Calculated properties

## polar Pca2₁ phase of Hf0.25Zr0.75O2 with 6.25 cat.% Sc and compensating vacancies on 1.56% of O sites, unstressed, a single quasi-random Zr23Hf7Sc2O63 supercell, uniform P reversal in which polar and spacer layers trade places
r2SCAN meta-GGA results
remark: the same calculation in r2SCAN+rVV10 missed its lab check; real films switch at far lower fields
intrinsic coercive field from the path's steepest slope (forward): 9.7 MV/cm
intrinsic coercive field from the path's steepest slope (backward): 8.7 MV/cm

## polar Pca2₁ phase of Hf0.25Zr0.75O2 with 6.25 cat.% Gd and compensating vacancies on 1.56% of O sites, stress-free, one Zr23Hf7Gd2O63 SQS, homogeneous ferroelectric reversal along the tetragonal-mediated path
DFT-LDA results
remark: the same calculation in r2SCAN+rVV10 missed its lab check; real films switch at far lower fields
intrinsic coercive field from the path's steepest slope (forward): 8.0 MV/cm
intrinsic coercive field from the path's steepest slope (backward): 7.0 MV/cm

## wurtzite-type AlN with beryllium substituted on 16.7% and germanium on 16.7% of the cation sites, fully relaxed, one Al32Be8Ge8N48 SQS, uniform switching through the layered hexagonal (P6_3/mmc) structure
DFT (PBEsol) results
remark: the same calculation in r2SCAN+rVV10 missed its lab check; real films switch at far lower fields
intrinsic coercive field from the path's steepest slope (forward): 31.2 MV/cm
intrinsic coercive field from the path's steepest slope (backward): 31.2 MV/cm

## polar orthorhombic (Pca21) HfO2 with Y on 6.25% of the cation sites and W on 3.12% of the cation sites, stress-free, one quasi-random Hf29Y2WO64 cell, uniform polarization reversal with the polar and spacer layers swapping roles
r2SCAN+rVV10 results
remark: this method missed its lab check; another path to the same state is lower; real films switch at far lower fields
intrinsic coercive field from the path's steepest slope (forward): 13.9 MV/cm
intrinsic coercive field from the path's steepest slope (backward): 14.7 MV/cm

## Pca2₁ ZrO2 with an uncompensated oxygen-vacancy concentration of 3.12% of the O sublattice, (111) film, 0% biaxial strain, Zr32O62 supercell, uniform polarization reversal via the tetragonal phase
DFT (PBEsol) results
remark: the same calculation in r2SCAN+rVV10 missed its lab check; real films switch at far lower fields
intrinsic coercive field from the path's steepest slope (forward): 11.4 MV/cm
intrinsic coercive field from the path's steepest slope (backward): 11.4 MV/cm

## cerium-doped ZrO2 in the polar Pca2_1 phase, Ce on 6.25% of cation sites, +1% biaxially strained (111) film, disorder represented by a single Zr30Ce2O64 SQS, concerted polarization flip, polar and spacer layers exchanging roles
r2SCAN meta-GGA results
remark: the same calculation in r2SCAN+rVV10 missed its lab check; real films switch at far lower fields
intrinsic coercive field from the path's steepest slope (forward): 7.6 MV/cm
intrinsic coercive field from the path's steepest slope (backward): 7.7 MV/cm

## polar orthorhombic (Pca21) ZrO2 with Er on 6.25% of the cation sites and compensating vacancies on 1.56% of the O sites, (111) film at +2% biaxial strain, one quasi-random Zr30Er2O63 cell, uniform polarization reversal with the polar and spacer layers swapping roles
r2SCAN meta-GGA results
remark: the same calculation in r2SCAN+rVV10 missed its lab check; real films switch at far lower fields
intrinsic coercive field from the path's steepest slope (forward): 4.4 MV/cm
intrinsic coercive field from the path's steepest slope (backward): 3.0 MV/cm

## AlN (wurtzite, overall cation-site occupancy: Mg 25%, Hf 25%, adjacent basal planes filled with dopants in turn), mechanically free, Al24Mg12Hf12N48 cell, homogeneous polarity inversion along the layered hexagonal pathway
r2SCAN meta-GGA results
remark: the same calculation in r2SCAN+rVV10 missed its lab check; real films switch at far lower fields
intrinsic coercive field from the path's steepest slope (forward): 12.4 MV/cm
intrinsic coercive field from the path's steepest slope (backward): 12.4 MV/cm

## wurtzite-type GaN with zinc substituted on 16.7% and hafnium on 16.7% of the cation sites, uniform switching path through layered-hexagonal, (0001) film, ε_biax = 0%, one quasirandom Ga32Zn8Hf8N48 cell
DFT (PBEsol) results
remark: the same calculation in r2SCAN+rVV10 missed its lab check; real films switch at far lower fields
intrinsic coercive field from the path's steepest slope (forward): 29.0 MV/cm
intrinsic coercive field from the path's steepest slope (backward): 29.4 MV/cm

## polar Pca2₁ phase of HfO2 with 6.25 cat.% Gd and compensating vacancies on 1.56% of O sites, uniform switching through the tetragonal structure, (001) film, ε_biax = -3%, one quasirandom Hf30Gd2O63 cell
DFT (PBEsol) results
remark: the same calculation in r2SCAN+rVV10 missed its lab check; real films switch at far lower fields
intrinsic coercive field from the path's steepest slope (forward): 14.2 MV/cm
intrinsic coercive field from the path's steepest slope (backward): 11.1 MV/cm

## Pca2₁ ZrO2 with Mg on 3.12% and W on 3.12% of the cation sites, stress-free, single Zr30MgWO64 special quasirandom structure, collective polarization reversal through the Pbcm intermediate with oxygen crossing the cation planes
r2SCAN meta-GGA results
remark: the same calculation in r2SCAN+rVV10 missed its lab check; real films switch at far lower fields
intrinsic coercive field from the path's steepest slope (forward): 14.7 MV/cm
intrinsic coercive field from the path's steepest slope (backward): 14.7 MV/cm

## Pca2₁ ZrO2 with Ca on 6.25% and Nb on 12.5% of the cation sites, unstressed, a single quasi-random Zr26Nb4Ca2O64 supercell, uniform P reversal in which polar and spacer layers trade places
DFT-LDA results
remark: the same calculation in r2SCAN+rVV10 missed its lab check; real films switch at far lower fields
intrinsic coercive field from the path's steepest slope (forward): 8.0 MV/cm
intrinsic coercive field from the path's steepest slope (backward): 8.9 MV/cm

## polar orthorhombic (Pca21) Hf0.75Zr0.25O2 with Sc on 12.5% of the cation sites and compensating vacancies on 3.12% of the O sites, stress-free, one quasi-random Hf21Zr7Sc4O62 cell, uniform polarization reversal with the polar and spacer layers swapping roles
r2SCAN meta-GGA results
remark: the same calculation in r2SCAN+rVV10 missed its lab check; real films switch at far lower fields
intrinsic coercive field from the path's steepest slope (forward): 6.9 MV/cm
intrinsic coercive field from the path's steepest slope (backward): 5.5 MV/cm

## wurtzite-type AlN with gallium substituted on 4.17% and yttrium on 4.17% of the cation sites, fully relaxed, one Al44Ga2Y2N48 SQS, uniform switching through the layered hexagonal (P6_3/mmc) structure
r2SCAN meta-GGA results
remark: the same calculation in r2SCAN+rVV10 missed its lab check; real films switch at far lower fields
intrinsic coercive field from the path's steepest slope (forward): 32.4 MV/cm
intrinsic coercive field from the path's steepest slope (backward): 32.5 MV/cm

## wurtzite GaN containing 4.17 at.% dysprosium relative to total cations, fully relaxed, one Ga46Dy2N48 SQS, uniform switching through the layered hexagonal (P6_3/mmc) structure
r2SCAN meta-GGA results
remark: the same calculation in r2SCAN+rVV10 missed its lab check; real films switch at far lower fields
intrinsic coercive field from the path's steepest slope (forward): 37.5 MV/cm
intrinsic coercive field from the path's steepest slope (backward): 37.5 MV/cm

## nitrogen-doped polar orthorhombic ZrO2 (space group Pca2_1), N on 3.12% of anion sites, compensating V_O on 1.56% of O sites, Zr32O61N2 supercell of a (111) film at 0% biaxial strain, uniform switching path where polar and spacer layers trade places in function
r2SCAN meta-GGA results
remark: the same calculation in r2SCAN+rVV10 missed its lab check; real films switch at far lower fields
intrinsic coercive field from the path's steepest slope (forward): 8.4 MV/cm
intrinsic coercive field from the path's steepest slope (backward): 5.1 MV/cm

## polar Pca2₁ phase of HfO2 with 6.25 cat.% In and compensating vacancies on 1.56% of O sites, uniform switching through the tetragonal structure, (111) film, ε_biax = 0%, one quasirandom Hf30In2O63 cell
r2SCAN meta-GGA results
remark: the same calculation in r2SCAN+rVV10 missed its lab check; real films switch at far lower fields
intrinsic coercive field from the path's steepest slope (forward): 15.8 MV/cm
intrinsic coercive field from the path's steepest slope (backward): 16.4 MV/cm

## polar orthorhombic (Pca21) Hf0.5Zr0.5O2 with Be on 3.12% of the cation sites and compensating vacancies on 1.56% of the O sites, (111) film at -2% biaxial strain, one quasi-random Zr16Hf15BeO63 cell, uniform polarization reversal with the polar and spacer layers swapping roles
DFT (PBEsol) results
remark: the same calculation in r2SCAN+rVV10 missed its lab check; real films switch at far lower fields
intrinsic coercive field from the path's steepest slope (forward): 9.4 MV/cm
intrinsic coercive field from the path's steepest slope (backward): 5.9 MV/cm

## wurtzite-type Al0.67Sc0.33N with magnesium substituted on 2.08% and silicon on 2.08% of the cation sites, fully relaxed, one Al30Sc16SiMgN48 SQS, uniform switching through the layered hexagonal (P6_3/mmc) structure
r2SCAN+rVV10 results
remark: this method missed its lab check; real films switch at far lower fields
intrinsic coercive field from the path's steepest slope (forward): 12.4 MV/cm
intrinsic coercive field from the path's steepest slope (backward): 12.0 MV/cm

## titanium-doped Hf0.75Zr0.25O2 in the polar Pca2_1 phase, Ti on 6.25% of cation sites, unstressed, a single quasi-random Hf23Zr7Ti2O64 supercell, uniform P reversal in which polar and spacer layers trade places
r2SCAN+rVV10 results
remark: this method missed its lab check; another path to the same state is lower; real films switch at far lower fields
intrinsic coercive field from the path's steepest slope (forward): 13.2 MV/cm
intrinsic coercive field from the path's steepest slope (backward): 13.7 MV/cm

## La- and H-doped o-HfO2 (Pca2₁), La on 6.25% of cation sites and H on 3.12% of anion sites, stress-free, single Hf30La2O62H2 special quasirandom structure, collective polarization reversal through the Pbcm intermediate with oxygen crossing the cation planes
r2SCAN+rVV10 results
remark: this method missed its lab check; real films switch at far lower fields
intrinsic coercive field from the path's steepest slope (forward): 17.4 MV/cm
intrinsic coercive field from the path's steepest slope (backward): 17.4 MV/cm

## polar Pca2₁ phase of Hf0.5Zr0.5O2 with 3.12 cat.% Zn and compensating vacancies on 1.56% of O sites, uniform cation-plane-crossing switching path through Pbcm (oxygen crosses), (111) film, ε_biax = 0%, one quasirandom Zr16Hf15ZnO63 cell
DFT-LDA results
remark: the same calculation in r2SCAN+rVV10 missed its lab check; real films switch at far lower fields
intrinsic coercive field from the path's steepest slope (forward): 16.8 MV/cm
intrinsic coercive field from the path's steepest slope (backward): 16.3 MV/cm

## polar orthorhombic (Pca21) Hf0.25Zr0.75O2 with Ga on 12.5% of the cation sites and compensating vacancies on 3.12% of the O sites, stress-free, one quasi-random Zr21Hf7Ga4O62 cell, uniform polarization reversal with oxygen crossing the cation planes, through Pbcm
DFT (PBEsol) results
remark: the same calculation in r2SCAN+rVV10 missed its lab check; the polar phase is strongly distorted; includes an atom's hop to another site; real films switch at far lower fields
intrinsic coercive field from the path's steepest slope (forward): 16.3 MV/cm
intrinsic coercive field from the path's steepest slope (backward): 13.4 MV/cm

## wurtzite AlN with Ca on 8.33% of the cation sites and Zr on 8.33% of the cation sites, (0001) film at 0% biaxial strain, one quasi-random Al40Ca4Zr4N48 cell, uniform polarization reversal through the layered hexagonal structure
DFT-LDA results
remark: the same calculation in r2SCAN+rVV10 missed its lab check; real films switch at far lower fields
intrinsic coercive field from the path's steepest slope (forward): 29.0 MV/cm
intrinsic coercive field from the path's steepest slope (backward): 27.6 MV/cm